## V_O in a-In-Zn-O (In:Zn = 1:3), electron chemical potential at the CBM, 26 sampled sites that can bind excess electrons
HSE06 (relaxed in HSE06) results
remark: a learned potential made the glass; not checked against measurements
proportion of sites with equilibrium charge state +2: 85 %
proportion of sites with equilibrium charge state 0: 15 %

## O vacancy containing two H atoms in an a-InGaZnO4 model cooled at 3 K/ps, electron chemical potential at the CBM, 8 sampled sites that can bind excess electrons
DD-PBE0 results
remark: a learned potential made the glass; not checked against measurements
proportion of sites with equilibrium charge state +2: 88 %
proportion of sites with equilibrium charge state 0: 12 %

## O-vacancy defect in a-In-Ga-Zn-O of metal composition In:Ga:Zn = 3:1:2 (atomic), electron chemical potential at the CBM, 25 sampled sites that can bind excess electrons
r2SCAN results
remark: a learned potential made the glass; not checked against measurements
proportion of sites with equilibrium charge state +2: 96 %
proportion of sites with equilibrium charge state 0: 4 %

## O vacancy holding two H in amorphous In-Zn oxide (In:Zn = 1:1), electron chemical potential at the CBM, 7 sampled sites that can bind excess electrons
HSE06 results
remark: a learned potential made the glass; not checked against measurements
proportion of sites with equilibrium charge state +2: 100 %

## O vacancy holding two H in amorphous In-Ga-Zn oxide (In:Ga:Zn = 2:3:1), electron chemical potential at the CBM, 8 sampled sites that can bind excess electrons
HSE06 (relaxed in HSE06) results
remark: a learned potential made the glass; not checked against measurements
proportion of sites with equilibrium charge state +2: 100 %

## O vacancy holding two H in amorphous In-Ga-Zn oxide (In:Ga:Zn = 3:2:1), electron chemical potential at the CBM, 8 sampled sites that can bind excess electrons
HISS results
remark: a learned potential made the glass; not checked against measurements
proportion of sites with equilibrium charge state +2: 100 %

## O-vacancy defect in a-In-Ga-Zn-O of metal composition In:Ga:Zn = 2:1:3 (atomic), electron chemical potential at the CBM, 27 sampled sites that can bind excess electrons
HSE06 results
remark: a learned potential made the glass; not checked against measurements
proportion of sites with equilibrium charge state +2: 78 %
proportion of sites with equilibrium charge state 0: 22 %

## an O vacancy holding two H in amorphous In-Ga oxide (In:Ga = 2:1), 8 sampled sites that can trap electrons, Fermi level at the conduction band minimum
HSE06 results
remark: a learned potential made the glass; not checked against measurements
proportion of sites with equilibrium charge state +2: 100 %